Relaxed structures from a DFT study of Au on Si's site in SiGe (F-43m)

They can include metastable forms and reference structures, such as a clean host or a free molecule. Learned potentials proposed many of the starting structures, and made any amorphous part.

A periodic cell (AuGe108Si107, charge -2, net moment 1 μB), relaxed in HSE06:
216
Lattice="-0.0001 0 -16.6403 16.6402 0 0.0001 0 -16.6402 0" pbc="T T T"
Ge 2.834 -2.721 -16.58
Ge 16.58 -0.053 -16.581
Si 1.345 -15.287 -15.259
Si 6.931 -15.257 -15.262
Si 12.48 -15.251 -15.25
Si 4.142 -12.508 -15.272
Si 9.708 -12.475 -15.254
Si 15.255 -12.492 -15.255
Si 1.387 -9.707 -15.26
Si 6.925 -9.711 -15.256
Si 12.489 -9.702 -15.256
Si 4.158 -6.922 -15.255
Si 9.706 -6.939 -15.254
Si 15.272 -6.906 -15.272
Si 12.483 -4.157 -15.261
Si 1.428 -4.128 -15.258
Si 9.707 -1.387 -15.254
Si 6.933 -4.162 -15.25
Si 4.212 -1.404 -15.202
Si 15.202 -1.37 -15.202
Ge 8.321 -16.638 -13.867
Ge 0.012 -13.867 -13.861
Ge 5.542 -13.872 -13.872
Ge 11.093 -13.863 -13.869
Ge 2.772 -11.103 -13.877
Ge 8.316 -11.092 -13.868
Ge 13.873 -11.096 -13.873
Ge 0.002 -8.311 -13.877
Ge 5.541 -8.318 -13.873
Ge 11.097 -8.321 -13.868
Ge 8.321 -5.55 -13.869
Ge 2.762 -5.547 -13.86
Ge 13.872 -5.542 -13.872
Ge -0.001 -2.77 -13.876
Ge 11.093 -2.775 -13.867
Ge 2.774 -0.004 -13.876
Ge 5.588 -2.77 -13.826
Ge 13.826 -0.004 -13.826
Si 4.152 -15.257 -12.483
Si 9.707 -15.251 -12.481
Si 15.25 -15.251 -12.48
Si 1.382 -12.473 -12.474
Si 6.929 -12.482 -12.485
Si 12.483 -12.478 -12.483
Si 4.157 -9.711 -12.489
Si 9.707 -9.707 -12.481
Si 15.256 -9.702 -12.489
Si 1.392 -6.941 -12.474
Si 6.931 -6.935 -12.483
Si 12.485 -6.932 -12.485
Si 4.164 -4.162 -12.48
Si 9.707 -4.162 -12.481
Si 15.261 -4.157 -12.483
Si 1.387 -1.387 -12.485
Si 6.96 -1.386 -12.453
Si 12.454 -1.387 -12.454
Ge 5.547 -16.638 -11.093
Ge 11.081 -16.638 -11.081
Ge 2.774 -13.862 -11.093
Ge 8.317 -13.866 -11.096
Ge 13.869 -13.863 -11.093
Ge 0.001 -11.085 -11.093
Ge 5.545 -11.092 -11.097
Ge 11.094 -11.094 -11.094
Ge 2.773 -8.329 -11.093
Ge 8.319 -8.319 -11.094
Ge 13.868 -8.321 -11.097
Ge 0 -5.551 -11.093
Ge 5.545 -5.55 -11.093
Ge 11.096 -5.548 -11.096
Ge 2.773 -2.774 -11.095
Ge 8.333 -2.776 -11.081
Ge 13.867 -2.775 -11.093
Ge 0.001 0.001 -11.095
Si 1.387 -15.251 -9.707
Si 6.932 -15.251 -9.707
Si 12.481 -15.251 -9.707
Si 4.159 -12.475 -9.706
Si 9.707 -12.481 -9.707
Si 15.254 -12.475 -9.708
Si 1.387 -9.707 -9.707
Si 6.932 -9.707 -9.707
Si 12.481 -9.707 -9.707
Si 4.159 -6.939 -9.708
Si 9.707 -6.932 -9.707
Si 15.254 -6.939 -9.706
Si 1.387 -4.162 -9.707
Si 6.932 -4.163 -9.707
Si 12.481 -4.162 -9.707
Si 4.159 -1.387 -9.707
Si 9.707 -1.387 -9.707
Si 15.254 -1.387 -9.707
Ge 8.333 -16.638 -8.333
Ge 13.867 -16.638 -8.321
Ge 0 -13.862 -8.321
Ge 5.545 -13.864 -8.321
Ge 11.096 -13.866 -8.317
Ge 2.773 -11.085 -8.321
Ge 8.319 -11.094 -8.319
Ge 13.868 -11.092 -8.316
Ge 0.001 -8.329 -8.321
Ge 5.545 -8.321 -8.316
Ge 11.094 -8.319 -8.319
Ge 2.774 -5.552 -8.321
Ge 8.317 -5.548 -8.317
Ge 13.869 -5.55 -8.321
Ge 0.001 -2.774 -8.318
Ge 5.547 -2.775 -8.321
Ge 11.081 -2.776 -8.333
Ge 2.773 0.001 -8.318
Si 6.96 -1.387 -6.96
Si 12.454 -1.386 -6.96
Si 4.163 -15.252 -6.933
Si 9.706 -15.251 -6.932
Si 15.261 -15.256 -6.931
Si 1.391 -12.473 -6.94
Si 6.931 -12.478 -6.931
Si 12.485 -12.482 -6.929
Si 4.157 -9.702 -6.925
Si 9.707 -9.707 -6.932
Si 15.256 -9.711 -6.925
Si 1.382 -6.941 -6.939
Si 6.929 -6.932 -6.929
Si 12.483 -6.935 -6.931
Si 4.152 -4.157 -6.931
Si 9.707 -4.162 -6.932
Si 15.25 -4.162 -6.933
Si 1.387 -1.387 -6.929
Ge 2.761 -13.866 -5.553
Ge 0.012 -5.547 -5.553
Ge 13.826 -2.769 -5.588
Ge 5.588 -0.004 -5.588
Ge 11.093 -16.638 -5.547
Ge 8.321 -13.863 -5.545
Ge 13.872 -13.871 -5.542
Ge 0.002 -11.103 -5.537
Ge 5.541 -11.096 -5.541
Ge 11.097 -11.092 -5.545
Ge 2.772 -8.311 -5.537
Ge 8.316 -8.321 -5.545
Ge 13.873 -8.317 -5.541
Ge 5.542 -5.542 -5.542
Ge 11.093 -5.55 -5.545
Ge 2.775 -2.77 -5.538
Ge 8.321 -2.775 -5.547
Ge -0.001 -0.003 -5.538
Si 1.427 -15.286 -4.155
Si 6.933 -15.252 -4.164
Si 12.482 -15.256 -4.152
Si 4.158 -12.492 -4.158
Si 9.706 -12.475 -4.159
Si 1.387 -9.707 -4.154
Si 6.925 -9.702 -4.157
Si 12.489 -9.711 -4.157
Si 9.708 -6.939 -4.159
Si 15.255 -6.922 -4.158
Si 6.931 -4.157 -4.152
Si 12.481 -4.162 -4.164
Si 1.346 -4.127 -4.155
Si 4.211 -1.37 -4.211
Si 9.707 -1.387 -4.159
Si 15.202 -1.403 -4.212
Si 15.271 -12.507 -4.142
Si 4.142 -6.906 -4.142
Ge 0.013 -13.92 -2.76
Ge 5.553 -13.867 -2.761
Ge 11.093 -13.862 -2.774
Ge 2.77 -11.104 -2.77
Ge 8.321 -11.085 -2.773
Ge 13.877 -11.102 -2.772
Ge 0.004 -8.309 -2.77
Ge 5.537 -8.311 -2.772
Ge 11.093 -8.329 -2.773
Ge 8.321 -5.552 -2.774
Ge 2.76 -5.494 -2.76
Ge 13.861 -5.546 -2.761
Ge 5.538 -2.77 -2.774
Ge 11.095 -2.774 -2.773
Ge 16.582 -2.718 -2.833
Ge 2.832 -0.054 -2.833
Ge 8.318 0.001 -2.773
Ge 13.876 -0.003 -2.775
Si 4.155 -15.287 -1.428
Si 9.707 -15.251 -1.387
Si 1.387 -12.504 -1.387
Si 6.939 -12.473 -1.392
Si 12.474 -12.472 -1.382
Si 4.154 -9.707 -1.387
Si 9.707 -9.707 -1.387
Si 15.26 -9.707 -1.387
Si 1.387 -6.909 -1.387
Si 6.94 -6.941 -1.382
Si 12.474 -6.941 -1.392
Si 9.707 -4.162 -1.387
Si 15.259 -4.126 -1.428
Au 1.388 -1.387 -1.385
Si 6.929 -1.387 -1.387
Si 12.484 -1.387 -1.387
Si 15.258 -15.286 -1.346
Si 4.156 -4.128 -1.345
Ge 2.76 -13.92 -0.013
Ge 8.321 -13.862 0
Ge 13.86 -13.866 -0.012
Ge 0.004 -11.104 -0.004
Ge 5.537 -11.103 -0.002
Ge 11.093 -11.085 -0.001
Ge 2.77 -8.31 -0.004
Ge 8.321 -8.329 -0.001
Ge 13.877 -8.311 -0.002
Ge 11.093 -5.551 0
Ge 0.013 -5.493 -0.013
Ge 5.554 -5.547 -0.012
Ge 8.318 -2.774 0
Ge 13.876 -2.77 0.001
Ge 5.538 -0.004 0.001
Ge 11.095 0.001 0
